[HSEsol] Cs₂KMoF₆ (Fm3̄m, #225), Ba(Cs), 1-in-6 replacement (remark: doubtful: the cell's symmetry or starting geometry may have kept it from a lower structure): calculated max. energy gap near E_F = 2.347 eV, calculated energy gap between occupied and unoccupied states = 0.000 eV
[DFT (PBEsol)] Ba₂UCuO₆ (I4/m, #87), H(O) (4-fold site), 1-in-18 replacement: energy of substitution = 3.1 eV
[r2SCAN meta-GGA] Sn₂GeS₂Se₄, Bi(Sn) in a sheet, 25% Bi substitution (remark: doubtful): total magnetization of the cell = 0.333 Bohr magnetons, max. atomic spin moment m_s = 0.049 Bohr magnetons
[DFT (PBEsol)] TaTiNb16 (C2/m): average distance from Ta to its 8 nearest neighbors = 2.834 angstrom, average distance from Ti to its 8 nearest neighbors = 2.837 angstrom